Computed values

At the r2SCAN level, orthorhombic perovskite ScCrO3 shows a heat of formation of -3.1 eV per atom.